Simulation summary

[derived from AMSET without the carriers' screening of phonons (r2SCAN's bands fitted to HSE06's, with spin-orbit coupling), and from the phonons' Boltzmann equation (r2SCAN)] Sc3InS6 [C2/c, monoclinic], temperature: 900, bands: hse06, carriers: holes, doping: 19: peak figure of merit with holes at 900 K for the lattice scaled from 300 K = 0.559
[hybrid DFT (HSE06)] In3GaO6 [Ia-3, cubic]: calculated band gap = 2.79 eV
[r2SCAN, with independent particles] Ti4Cu2O [Fd-3m, cubic]: film's extinction coefficient k at 193 nm = 2.05, film's refractive index n at 193 nm = 1.11, thickness for an optical density of 3 at 193 nm = 54 nm
[r2SCAN+rVV10] Ca3WO6 [R-3], (12-32) surface: surface energy = 1.29 J/m²